When Sc2AlGaN4 in #8 is calculated with PBEsol (remark: doubtful: it includes the strain energy of another functional's geometry), the ΔE_mix vs. C2/m ScAlN2 and C2/m ScGaN2 is 2.713 meV/atom.